Ti4FeZn (P4/mmm) | r2SCAN-L (remark: doubtful: it includes the strain energy of another functional's geometry) | heat of formation -0.19 eV/atom